First-principles data

substitutional Zr replacing Hf at the monoclinic HfO2 (100) twin boundary, Hf-site substitution at 1.1 Å from the boundary plane, charge 0, 1.10 nm² per solute atom
functional: r2SCAN
remark: not checked against measurements
segregation energy from a substitutional site in bulk HfO2 (negative if bound): 0.00 eV